* CaRhIn in Pnma, r2SCAN structure, axes b < a < c: r2SCAN with spin–orbit coupling average Fermi velocity 5.72 ×10⁵ m/s